First-principles data

Task: estimate the PBEsol on HSE06 geometries result for Ge on Zr's site next to Sr on Zr's site in monoclinic ZrO2 (P21/c) (charge -1, spin 1/2, about C1 symmetry) (remark: this charge is never the stable one).
Answer: integrated spin density summed over all Ge sites 0.00 electrons, integrated spin density summed over all O sites 1.01 electrons, integrated spin density summed over all Sr sites 0.01 electrons and integrated spin density summed over all Zr sites -0.01 electrons

Task: estimate the r2SCAN on HSE06 geometries result for a W substitutional (W_Ge) in alpha-germanium (at the measured lattice, charge 0, spin 1, about Td symmetry).
Answer: integrated spin density summed over all Ge sites 0.34 electrons and integrated spin density summed over all W sites 1.66 electrons

Q: What does r2SCAN on HSE06 geometries give for substitutional Hf on the Ge site (Hf_Ge) in α-quartz germanium dioxide (P3₁21) (charge +1, spin 1/2, about C1 symmetry)?
A: The integrated spin density summed over all Ge sites is -0.02 electrons, the integrated spin density summed over all Hf sites is -0.02 electrons and the integrated spin density summed over all O sites is 1.04 electrons.

Q: What does PBEsol on HSE06 geometries give for a P–O defect pair (P_Ge–Oᵢ) in zincblende Si₀.₅Ge₀.₅ (an ordered alloy, charge 0, spin 1/2, about Cs symmetry) (remark: this charge is never the stable one; probably depends on the cell's size; sensitive to the k-mesh)?
A: The integrated spin density summed over all Ge sites is 0.29 electrons, the integrated spin density summed over all O sites is 0.02 electrons, the integrated spin density summed over all P sites is 0.08 electrons and the integrated spin density summed over all Si sites is 0.61 electrons.

Task: estimate the HSE06 result for a Ge–N defect pair (Ge_Y–N_O) in bixbyite yttrium oxide (charge +1, spin 1/2, on the Y site with 6 O at a mean 2.28 Å, about C1 symmetry).
Answer: integrated spin density summed over all Ge sites -0.01 electrons, integrated spin density summed over all N sites 0.87 electrons, integrated spin density summed over all O sites 0.14 electrons and integrated spin density summed over all Y sites 0.01 electrons